Simulation summary

We ran DFT (LDA) on tetragonal AgSbO2 (space group P4mm) and found that its m_e* is 0.70 m₀.

We ran rigid-ion Morse (force field) on SnGeSi2O8 (space group C2) (-2.4% biaxial strain in the (100) plane) and found that its total energy per atom referenced to zero strain is 0.733 meV atom⁻¹ and its average in-plane stress (tensile positive) is -0.193 GPa.

We ran DFT-PBE on ZnZrSb2 (space group R3m) (on the lattice of ZnTiSb2) and found that its mean nearest-neighbour distance is 2.679 Å and its mean distance d_avg of the 4 nearest atoms from the Zr site is 2.804 Å.

When orthorhombic Co4Pd (space group Cmcm) (-3% uniaxial strain along [100]) is calculated with SevenNet-l3i5 (machine-learned potential), the atomic volume is 12.0 Å³/atom.

We ran optB88-vdW on trigonal Sn2GeGa5 (space group P3m1) and found that its DOS within ~0.2 eV of E_F is 0.440 states/eV per atom.

When trigonal Mo2SSe3 (space group P3m1) (+4.5% shear strain between [1-100] and [11-20]) is calculated with GFN1-xTB (tight binding), the hole effective mass m_h* harmonically averaged over directions is 1.267 m₀, the total energy per atom referenced to zero strain is 6.112 meV atom⁻¹ and the shear stress σ_s is 2.217 GPa.

We ran DFT-PBEsol on hexagonal ZnSe (space group P6_3mc) (on the lattice of ZnS) and found that its min. optical phonon freq. at Γ (imag. as negative) is 16.06 cm-1 and its one-third of the trace of the high-frequency dielectric tensor is 7.064. In the lab, unstrained ZnSe (phase not stated) shows an electronic permittivity of 5.9 (optical dielectric constant).

When InGaAlN3 (space group Cc) is calculated with DFT-r2SCAN, the theoretical E_g (direct) is 2.210 eV.

When Ge2Si3 (space group R3m) is calculated with DFT-PBE, the atomic volume is 21.6 Å³/atom.

We ran SevenNet-l3i5 (machine-learned potential) on AlNO4 (space group P63mc) and found that its min. optical phonon freq. at Γ (imag. as negative) is -166.5 cm-1.

When xenotime-type LuPO4 is calculated with DFT-PBE, the theoretical E_g is 6.12 eV. Experimentally, LuPO4 (I41/amd) has a band gap of 8.27 eV (approximate value).

We ran GFN1-xTB (tight binding) on 2H-MoS2 (space group P63/mmc) (at 0.5 GPa) (remark: doubtful: it relaxed to a cell whose proportions differ from the given one's by over 8%) and found that its theoretical E_g is 1.10 eV.

When monoclinic Ge3Sn (space group P2_1/m) (+1.6% biaxial strain in the (001) plane, other dimensions held) is calculated with DFT (LDA), the DOS within ~0.2 eV of E_F is 0.099 states/eV per atom, the total energy per atom referenced to zero strain is 5.649 meV atom⁻¹ and the average in-plane stress (tensile positive) is 2.230 GPa.

We ran revPBE on trigonal MgCd2ZnS4 (space group P3m1) and found that its hole effective mass m_h* harmonically averaged over directions is 0.489 m₀.

We ran DFT (LDA) on monoclinic Zr3Ge3N8 (space group C2) (+0.5% biaxial strain in the (100) plane) and found that its m_e* is 0.64 m₀.

We ran DFT-PBEsol on Co2NiCu2Al5 (space group P4mm) and found that its theoretical E_g is 0.00 eV.

We ran DFT-HSE06 on tetragonal SnSiC2 (space group P-4m2) (+1.6% uniaxial strain along [100], other dimensions held) and found that its theoretical E_g is 1.94 eV.

When trigonal Al3P2As (space group P3m1) (+0.5% uniaxial strain along [0001]) is calculated with DFT-PBE, the total energy per atom referenced to zero strain is 0.253 meV atom⁻¹ and the axial stress under uniaxial loading (tensile positive) is 0.735 GPa.

We ran PET-OMat-S (machine-learned potential) on orthorhombic TiNiSi4 (space group F222) and found that its bulk modulus B_0 is 134 GPa.

When tetragonal V2FeAu (space group P4/mmm) (at 8 GPa) is calculated with DFT-PBEsol, the atomic volume is 12.9 Å³/atom.

When trigonal CdZnO2 (space group P3m1) is calculated with PET-OMAD-S (machine-learned potential), the atomic volume is 13.9 Å³/atom.

When trigonal NbMoCSi (space group P3m1) (P3m1 order with 57% unlike pairs) is calculated with DFT-r2SCAN, the DOS within ~0.4 eV of E_F is 0.554 states/eV per atom and the total energy with respect to the P3m1 configuration with 14% unlike-atom pairs is -3.796 meV atom⁻¹.

We ran PBE+D3(BJ) on Li4BaN2 (space group I41/amd) (+0.5% biaxial strain in the (110) plane) and found that its atomic volume is 14.7 Å³/atom.

We ran mBJ on rhombohedral ScBi2FeO6 (space group R3) and found that its net magnetization is 0.50 μB per atom.

We ran PET-MAD-S 1.6 (machine-learned potential) on monoclinic RuNiGe2 (space group P2_1) and found that its atomic volume is 13.4 Å³/atom.

When SnSiO4 (space group Cmmm) (-1.5% biaxial strain in the (001) plane) is calculated with DFT (LDA), the total energy per atom referenced to zero strain is 6.244 meV atom⁻¹ and the average in-plane stress (tensile positive) is -7.118 GPa.

When orthorhombic YInAl2N4 (space group Pmmm) (at 7.5 GPa) is calculated with PET-OMat-S (machine-learned potential), the atomic volume is 11.2 Å³/atom.

When Mn2SnS4 (space group Cmmm) (+2.4% biaxial strain in the (001) plane, other dimensions held) is calculated with DFT-r2SCAN, the theoretical E_g (direct) is 0.919 eV.

We ran WC on CrB-type VB (+1.5% biaxial strain in the (001) plane, other dimensions held) and found that its theoretical E_g is 0.00 eV. In the lab, unstrained VB (Cmcm) shows a band gap of 0 eV (metallic, no gap).

We ran SevenNet-0+D3(BJ) (machine-learned potential) on CdZn3O4 (space group Cm) (P1 order with 46% unlike pairs) and found that its Hill-averaged shear modulus G_H is 30.18 GPa, its Young's modulus E in the Hill approximation is 83.96 GPa, its maximum phonon frequency at Γ (simulation cell) is 518.5 cm-1, its energy relative to the ordered Cm structure is -8.761 meV atom⁻¹, its ν (Hill average) is 0.391 and its polycrystalline longitudinal sound velocity is 5.358 km/s.

We ran PET-OMat-S+D3(BJ) (machine-learned potential) on hexagonal Ga2TeSe (space group P-6m2) (at 4 GPa) and found that its min. optical phonon freq. at Γ (imag. as negative) is 31.17 cm-1.

When orthorhombic MoAg (space group Cmmm) is calculated with PW91+SOC, the atomic volume is 16.4 Å³/atom.